First-principles data

HSE06@PBE run on TeMoO₆ (P4mm) finished: computed band-gap energy = 1.95 eV
GW (G0W0@PBE) run on SiGe (Pmma) finished: computed band-gap energy = 0.86 eV [experimental value: Si0.5Ge0.5 (alloy, amorphous): optical gap = 1.45 eV (film, hydrogenated a-Si,Ge:H, about 50 at.% Ge, glow discharge, Tauc plot)]
rev-vdW-DF2 run on GaYN₂ (R-3m) finished: computed band-gap energy = 1.62 eV
GFN1-xTB (tight binding) run on 27R-SiC (R3m), -1.5% uniaxial strain along [1-100] finished: computed band-gap energy = 2.23 eV [experimental value: unstrained SiC (4H, P63mc): band gap = 3.2 eV (300 K)]